[LDA] FeIr3 [P4/mmm], +1.2% biaxial strain in the (110) plane: density of states within about 0.4 eV of the Fermi energy = 1.116 states/eV per atom, maximum local spin moment = 2.304 μ_B
[LDA] TiGe [Cmcm, #63]: density of states within about 0.4 eV of the Fermi energy = 0.566 states/eV per atom
[SCAN] Hg4O2TeS [Cm, #8]: density of states within about 0.4 eV of the Fermi energy = 0.155 states/eV per atom
[HSE06] FePt4 [C2/m]: density of states within about 0.4 eV of the Fermi energy = 0.625 states/eV per atom, spin polarisation in the vicinity of the Fermi level = -40.37 %, maximum local spin moment = 3.524 μ_B
[WC] SnAu [I4/mmm, #139]: density of states within about 0.4 eV of the Fermi energy = 0.451 states/eV per atom
[GGA-PBEsol] Ti3C2Ge [P6_3/mmc, #194], -1.6% (0001) biaxial strain: density of states within about 0.4 eV of the Fermi energy = 0.313 states/eV per atom, total energy per atom referenced to zero strain = 8.387 meV per atom, avg. in-plane stress (+ = tension) = -7.047 GPa
[PBEsol+D3(BJ)] GaAlTl4La6 [C2/m, #12]: density of states within about 0.4 eV of the Fermi energy = 0.851 states/eV per atom
[LDA] Ag3CuBr4Cl4 [C2/m, #12]: density of states within about 0.4 eV of the Fermi energy = 0.801 states/eV per atom, maximum local spin moment = 0.001 μ_B
[r²SCAN] Ta2MoN3 [R32]: density of states within about 0.4 eV of the Fermi energy = 0.357 states/eV per atom, ω_max(Γ) of the simulation cell = 580.3 1/cm, mixing energy relative to MoN and TaN in the P-6m2 structure = -4.277 meV per atom
[HSE03+SOC] VTa2N3 [P-62c, #190]: density of states within about 0.4 eV of the Fermi energy = 0.169 states/eV per atom
[r²SCAN+rVV10] CoPdPt2Ni4Ge2Si2 [I4mm]: density of states within about 0.4 eV of the Fermi energy = 0.378 states/eV per atom
[LDA] NbP [I4_1md, #109]: density of states within about 0.4 eV of the Fermi energy = 0.258 states/eV per atom
[v2-sregTM] Mo4S2Se5Te [P3m1], on the lattice of Ti4S2Se5Te: density of states within about 0.4 eV of the Fermi energy = 0.694 states/eV per atom
[TASK] Mo4HfSe10 [P-3m1, #164], keeping the HfSn4Se10 lattice: density of states within about 0.4 eV of the Fermi energy = 0.463 states/eV per atom, spin polarisation in the vicinity of the Fermi level = 94.00 %, maximum local spin moment = 2.292 μ_B
[GGA-PBEsol] Cd6STe5 [C2/m, #12]: density of states within about 0.4 eV of the Fermi energy = 0.372 states/eV per atom
[r²SCAN] PdSc3 [Immm, #71]: density of states within about 0.4 eV of the Fermi energy = 0.965 states/eV per atom, ω_max(Γ) of the simulation cell = 239.8 1/cm
[HSE06] Al4V4Nb3Ta [Pmm2, #25], -0.5% (001) biaxial strain: density of states within about 0.4 eV of the Fermi energy = 0.577 states/eV per atom, total energy per atom referenced to zero strain = 0.726 meV per atom, avg. in-plane stress (+ = tension) = -1.694 GPa
[r²SCAN+D3(BJ)] V8SeS3 [I4mm]: density of states within about 0.4 eV of the Fermi energy = 0.696 states/eV per atom, ω_max(Γ) of the simulation cell = 387.8 1/cm, mixing energy relative to V2S and V2Se in the P4/nmm structure = 1.574 meV per atom
[GGA-PBEsol] Al3Se2S2 [C2/m, #12]: density of states within about 0.4 eV of the Fermi energy = 0.196 states/eV per atom, Hill shear modulus = 42.61 GPa, Young's modulus (Voigt–Reuss–Hill average) = 105.1 GPa, ω_max(Γ) of the simulation cell = 387.0 1/cm, Poisson's ratio ν_H in the Hill approximation = 0.233, polycrystalline longitudinal sound velocity = 5.639 km s⁻¹
[mBEEF] W2S3Se [Imm2]: density of states within about 0.4 eV of the Fermi energy = 0.413 states/eV per atom
[HSE06] MgTeSe4 [P2/c]: density of states within about 0.4 eV of the Fermi energy = 0.273 states/eV per atom
[GGA-PBEsol] AlZn2 [Cmcm, #63]: density of states within about 0.4 eV of the Fermi energy = 0.290 states/eV per atom, ω_max(Γ) of the simulation cell = 332.3 1/cm
[r²SCAN] Ag4Pt3Pd [C222, #21]: density of states within about 0.4 eV of the Fermi energy = 0.706 states/eV per atom, ω_max(Γ) of the simulation cell = 193.6 1/cm, mixing energy relative to PdAg and PtAg in the I41/amd structure = -5.109 meV per atom
[TM] GaZr2N [C2/m, #12]: density of states within about 0.4 eV of the Fermi energy = 0.371 states/eV per atom
[r²SCAN] Ti3Se2S4 [C2/m, #12]: density of states within about 0.4 eV of the Fermi energy = 0.208 states/eV per atom
[rev-vdW-DF2] Rh2Ti [P2/m, #10]: density of states within about 0.4 eV of the Fermi energy = 0.709 states/eV per atom
[OFR2] AlTi3C [Pm-3m, #221]: density of states within about 0.4 eV of the Fermi energy = 0.664 states/eV per atom
[r²SCAN] Mo6Ta4TiZr [C2/m, #12], at p = 5 GPa: density of states within about 0.4 eV of the Fermi energy = 0.969 states/eV per atom
[r²SCAN] W4SnS3Se7 [P3m1, #156], keeping the SnPt4S3Se7 lattice: density of states within about 0.4 eV of the Fermi energy = 0.540 states/eV per atom
[BEEF-vdW] Y4O [Pm-3m]: density of states within about 0.4 eV of the Fermi energy = 1.194 states/eV per atom, Hill shear modulus = 21.20 GPa, Young's modulus (Voigt–Reuss–Hill average) = 57.11 GPa, elastic constant C11 = 69.35 GPa, elastic constant C12 = 58.39 GPa, elastic constant C44 = 47.55 GPa
[rVV10] Ca3SrP2 [R-3m, #166]: density of states within about 0.4 eV of the Fermi energy = 0.556 states/eV per atom, Hill shear modulus = 10.44 GPa, Young's modulus (Voigt–Reuss–Hill average) = 26.65 GPa, elastic constant C11 = 54.67 GPa, elastic constant C12 = 16.63 GPa, elastic constant C13 = 7.60 GPa
[LDA] In2MgRh3 [P-3m1, #164]: density of states within about 0.4 eV of the Fermi energy = 0.254 states/eV per atom, ω_max(Γ) of the simulation cell = 285.8 1/cm, mixing energy relative to RhIn and RhMg in the Pm-3m structure = -109.3 meV per atom